Calculated properties

L10 TiGa (space group P4/mmm), (101) surface, ending in TiGa over TiGa
functional: DFT (r2SCAN)
tensile surface stress averaged over directions: 1.9 N/m

Cu2CdSnTeSe3 (space group Cm, monoclinic), Te vacancy defect, at the allowed chemical potentials that minimize its formation energy
functional: r2SCAN+rVV10 with HSE06 band edges
remark: further charges may be stable
formation energy with Fermi level at valence band top (charge 0): 1.37 eV

cubic BaF2 (space group Fm-3m), (331) surface, ending in F over Ba
functional: DFT (r2SCAN)
outer atoms move out from slab middle (F): -0.07 Å

V5Al2C3 (space group R-3m), (10-11) surface, ending in Al over V, V, C, C and V
functional: DFT (r2SCAN)
work function: 4.30 eV

zinc selenide, As-for-Se substitution
functional: hybrid DFT (HSE06)
remark: further charges may be stable
transition level above valence band (0/-1): 0.65 eV
transition level below conduction band (0/-1): 1.77 eV
measured: ZnSe (F-43m): defect level above the valence band 105 meV, or 0.105 eV (for As, acceptor, Se site, approximate), defect level above the valence band 110 meV, or 0.11 eV (for As, acceptor)

Ca2Ge (space group Fm-3m), interstitial Ca
functional: hybrid DFT (HSE06)
remark: further charges may be stable
transition level above valence band (+2/+1): 0.93 eV
transition level below conduction band (+2/+1): 0.10 eV
transition level above valence band (+1/0): 1.01 eV
transition level below conduction band (+1/0): 0.02 eV

ZnO (space group P63mc), H migration by the interstitial mechanism, wurtzite, charge +1
functional: DFT (r2SCAN)
migration barrier (in all three dimensions): 0.71 eV

β-magnesium molybdate, Nb-for-Mo substitution, lattice site 4i, frac. coords [0.27, 0, 0.91]
functional: hybrid DFT (HSE06)
transition level above valence band (0/-1): 1.47 eV
transition level below conduction band (0/-1): 3.72 eV

cubic strontium titanate (space group Pm-3m, cubic), Cu-for-Sr substitution, at the allowed chemical potentials that minimize its formation energy
functional: r2SCAN with HSE06 band edges
remark: The perfect crystal gains by a distortion that a defect or a carrier set off in another calculation, so it is probably unstable at 0 K, and these numbers are for the undistorted form
formation energy with Fermi level at valence band top (charge +1): -0.05 eV
formation energy with Fermi level at valence band top (charge 0): 1.30 eV
formation energy with Fermi level at valence band top (charge -1): 3.59 eV

Ag2GaBSe4(101) surface (space group I-4, tetragonal), terminated by Ag over Se and Ag, from the bulk band edges
functional: DFT (r2SCAN)
ionization energy: 5.22 eV

scandium molybdenum germanide Sc2Mo3Ge4 (space group Pnma, orthorhombic), (010) surface, terminated by Ge over Sc
functional: DFT (r2SCAN)
outer atoms move out from slab middle (Ge): 0.06 Å

silver cadmium aluminum telluride AgCd2AlTe4 (space group I-42m, tetragonal), Te vacancy defect, at the allowed chemical potentials that minimize its formation energy
functional: r2SCAN+rVV10 with HSE06 band edges
formation energy with Fermi level in mid gap: 2.42 eV

copper iron tin sulfide Cu6Fe2SnS8 (space group P-4m2, tetragonal), (100) surface, terminated by Cu2S2 over CuFe2S2, from the bulk band edges
functional: hybrid DFT (HSE06)
ionization energy: 6.36 eV

titanium indium nitride Ti3InN (space group Pm-3m, cubic), dilute limit of Ca doping
functional: DFT (r2SCAN)
remark: it replaces Ti; with a chemical potential of -0.16 eV for the replaced atom
heat of solution from its element: 0.92 eV

copper titanium sulfide Cu2TiS3 (space group P2_1/m, monoclinic)
functional: hybrid DFT (HSE06)
calculated layer band gap: 1.26 eV

ferroelectric orthorhombic hafnium oxide, Ta-for-Hf substitution adjacent to a La-for-Hf substitution
functional: hybrid DFT (HSE06)
remark: some electrons of La_Hf–Ta_Hf(-4) may be the host's own; La_Hf–Ta_Hf(-4) may not be converged; some electrons of La_Hf–Ta_Hf(-5) may be the host's own; La_Hf–Ta_Hf(-5) may not be converged
transition level above valence band (-4/-5): 5.72 eV
transition level below conduction band (-4/-5): 0.36 eV

hexagonal yttrium oxysulfide (space group P-3m1, trigonal), Zr-for-Y substitution, at the allowed chemical potentials that minimize its formation energy
functional: r2SCAN with HSE06 band edges
formation energy with Fermi level in mid gap: -0.61 eV

MgHg2S3 (space group Cmc21), Li on Hg's site
functional: r2SCAN+rVV10 with HSE06 band edges
remark: further charges may be stable
transition level above valence band (+1/-1): 0.16 eV
transition level below conduction band (+1/-1): 1.59 eV

titanium tin oxide TiSnO3 (space group P2_1/m, monoclinic), F-for-O substitution, 2e site (0.81, 0.25, 0.33)
functional: hybrid DFT (HSE06)
transition level above valence band (+1/0): 2.22 eV
transition level below conduction band (+1/0): 0.86 eV

germanium, Cr hopping between interstitial positions, singly positive, unpaired electrons: 5
functional: RPA+ on HSE06's orbitals
remark: The program warned of gap_may_close
migration barrier (in all three dimensions): 0.42 eV

barium hexafluoroplumbate (space group R-3, rhombohedral), self-localized electron
functional: DFT (r2SCAN)
trapping energy: 1.15 eV
level below conduction band: 2.86 eV
distortion energy: 1.71 eV
hopping barrier: 0.55 eV

LiBeN (space group P21/c), interstitial H, in the growth that favours it most
functional: r2SCAN with HSE06 band edges
formation energy with Fermi level at valence band top (charge +1): -0.61 eV
formation energy with Fermi level at valence band top (charge -1): 4.13 eV

calcium zirconium vanadium oxide CaZrV2O8 (space group I-4m2, tetragonal), interstitial H, at the allowed chemical potentials that minimize its formation energy
functional: r2SCAN with HSE06 band edges
remark: further charges may be stable
formation energy with Fermi level in mid gap: -0.19 eV

LaNi3In6 (space group Pmmn), (010) surface, ending in Ni over half a plane of In, half a plane of In and LaNiIn2
functional: DFT (r2SCAN)
surface energy: 1.28 J/m²

vanadium pentoxide (space group Pnma, orthorhombic), vanadium vacancy defect, Wyckoff position 4c at (0.37, 0.25, 0.02), chemical potentials set by the host's decomposition phases
functional: r2SCAN+rVV10 with HSE06 band edges
remark: further charges may be stable
formation energy with Fermi level in mid gap: 4.86 eV

ZrSnBi intermetallic (space group P4/nmm, tetragonal), (100) surface, terminated by half a layer of ZrSnBi over ZrSnBi
functional: r2SCAN+rVV10
outer atoms move out from slab middle (Zr): -0.20 Å
outer atoms move out from slab middle (Bi): -0.07 Å
outer atoms move out from slab middle (Sn): 0.21 Å

Sr3Ta6Si4O26 (space group P-62m, hexagonal), Al-for-Si substitution
functional: r2SCAN with HSE06 band edges
remark: further charges may be stable
emission width at 300 K (electron capture at charge 0): 0.80 eV

ordered Mg0.5Cd0.5Te (space group Pmc2_1, orthorhombic), Te-on-Cd antisite
functional: hybrid DFT (HSE06)
transition level above valence band (+2/+1): 0.30 eV
transition level below conduction band (+2/+1): 2.12 eV
transition level above valence band (+1/0): 0.57 eV
transition level below conduction band (+1/0): 1.85 eV
transition level above valence band (0/-2): 1.64 eV
transition level below conduction band (0/-2): 0.77 eV

LuGa2 intermetallic (space group Imma, orthorhombic), (001) surface, terminated by 2 Ga over Lu
functional: DFT (r2SCAN)
tensile surface stress averaged over directions: 0.5 N/m

Ca4GeP4 (space group P4_2/nmc, tetragonal), Ge-on-P antisite
functional: r2SCAN with HSE06 band edges
remark: further charges may be stable
unpaired electrons (charge +3): 0.00
unpaired electrons (charge 0): 1

InAsS3 (space group Pnma, orthorhombic), In vacancy defect
functional: hybrid DFT (HSE06)
remark: further charges may be stable
transition level above valence band (+3/-1): 0.93 eV
transition level below conduction band (+3/-1): 0.73 eV

AsTeS3(011) surface (space group P2_1/c, monoclinic), terminated by S over Te, from the bulk band edges
functional: hybrid DFT (HSE06)
electron affinity: 4.87 eV